DFT results

1. isolated slab with 6 metal-atom layers built from bulk ferroelectric Pca21 Hf0.5Zr0.5O2 in the (111) orientation, polar axis c, Hf and Zr in alternate planes, with 1 × (OH⁻ added on the positive face and H⁺ added on the negative face), doped with 1 Ti for Hf per 45 Å² cell, dopants in the outermost cation layer at the polarization's positive face: LDA on r2SCAN+rVV10 geometries (remark: not checked against measurements; sensitive to the arrangement of H) change in vacuum-level discontinuity on dopant incorporation (surface with positive polarization charge minus surface with negative polarization charge) 0.09 eV
2. β-Si3N4(0001) slab terminated by 6.0 NH2 and 6.0 NH per square nanometer of surface, N atom (in a molecule with no bond to the surface; bonded to C and Ta) of intact adsorbed Ta(NtBu)(NEt2)3, surface concentration Γ = 0.67 nm⁻²: HSE06 ΔSCF on r2SCAN+rVV10 geometries (remark: not checked against measurements) core-level N 1s binding-energy shift (relative to N bonded to C and Ta in gaseous Ta(NtBu)(NEt2)3) -0.69 eV